- ReUB$_{4}$ (Cmmm): DFT-LDA (remark: doubtful: the average over energy may be far from the value at the Fermi level itself, and can even change the other way) density of states within about 0.4 eV of the Fermi energy 0.721 states/eV per atom
- CuMnZr$_{2}$ (Immm): optB88-vdW density of states within about 0.4 eV of the Fermi energy 0.885 states/eV per atom
- V$_{3}$ZrHf$_{2}$N$_{6}$ (P$\bar{6}$2m): TPSS density of states within about 0.4 eV of the Fermi energy 0.524 states/eV per atom
- Ni$_{6}$Pt$_{6}$PdCo (Cm): DFT (PBEsol) density of states within about 0.4 eV of the Fermi energy 1.365 states/eV per atom, spin polarization ratio near the Fermi energy -52.17 %, maximum atom-resolved spin moment 2.024 μB
- Ca2RuAg3O6 (C2/m): DFT (PBEsol) density of states within about 0.4 eV of the Fermi energy 0.261 states/eV per atom, spin polarization ratio near the Fermi energy 35.51 %, maximum atom-resolved spin moment 1.396 μB
- Ta2TiMo9 (Immm): DFT (PBEsol) density of states within about 0.4 eV of the Fermi energy 0.544 states/eV per atom, polycrystalline shear modulus in the Voigt-Reuss-Hill approximation 111.5 GPa, Hill-averaged Young's modulus 292.0 GPa, polycrystalline Poisson's ratio ν (Hill average) 0.309, polycrystalline longitudinal sound velocity 5.985 km s⁻¹, polycrystalline transverse sound velocity 3.145 km s⁻¹
- Sn$_{3}$TaS$_{2}$Se$_{6}$ (P3m1): HSE06 hybrid DFT density of states within about 0.4 eV of the Fermi energy 0.153 states/eV per atom
- Cd$_{8}$NbMn$_{3}$ (P3m1), at 10 GPa: DFT (PBEsol) density of states within about 0.4 eV of the Fermi energy 0.579 states/eV per atom, spin polarization ratio near the Fermi energy -31.70 %, maximum atom-resolved spin moment 3.666 μB
- Ba3Cu4Sb4 (C2/m): r2SCAN meta-GGA density of states within about 0.4 eV of the Fermi energy 0.213 states/eV per atom
- Ti$_{2}$W$_{2}$S$_{5}$Se$_{3}$ (P3m1): optB88-vdW density of states within about 0.4 eV of the Fermi energy 0.390 states/eV per atom
- NiTi$_{3}$MoSi$_{7}$ (Pmm2), on the lattice of MoCo3NiSi7: vdW-DF2 density of states within about 0.4 eV of the Fermi energy 0.484 states/eV per atom
- Co$_{6}$ZrSi$_{6}$ (P6/mmm), +2.25% shear strain between [1-100] and [0001]: PBEsol+SOC density of states within about 0.4 eV of the Fermi energy 0.645 states/eV per atom